Formula  Symmetry  Theory  E_form [eV per atom]
La2SbI2  No. 166  r2SCAN+rVV10  -1.6